DFT results

At the r²SCAN+rVV10 level, a surface O atom (bonded to 3 Sn; 1.8 Å below the surface's top heavy atom; one of 6 alike) of hydroxylated rutile SnO2(110), with 4.7 terminal OH and 4.7 bridging OH per nm² shows a smallest bonded O–Sn distance of 2.05 Å and a maximum O–Sn bond length of 2.09 Å.